Computed values

Compound	Space group	Theory	Result
MgInPuCl$_6$	P$\bar{3}$1c, no. 163	HSE	calculated minimum direct band gap 3.18 eV
TaNb$_2$S$_6$	C2/m, no. 12	r2SCAN+rVV10	stiffness matrix element C$_{11}$ 55.8 GPa; stiffness matrix element C$_{12}$ 17.6 GPa; stiffness matrix element C$_{13}$ 49.3 GPa; stiffness matrix element C$_{22}$ 168 GPa; stiffness matrix element C$_{23}$ 22.8 GPa; stiffness matrix element C$_{33}$ 80.0 GPa